crystal; space group; system; functional; volume [Å³ per atom]
antifluorite Mg₂C; -; -; PET-OMat-S (machine-learned potential); 14
Ag₂CuAl₄ intermetallic; No. 160; -2% biaxial strain in the (0001) plane; DFT (r2SCAN); 15